Calculated properties

[LDA] Ga3PSb2 (R3), neutral O interstitial, 24-atom cell, from the pure elements (remark: doubtful: it includes the strain energy of another functional's geometry): formation energy = -2.44 eV
[PBEsol] tetragonal Nb₂CoPt (P4/mmm, no. 123), neutral Co antisite on the Pt site (Co_Pt), 32-atom host supercell, chemical potentials taken from the elemental phases: formation energy = 1.33 eV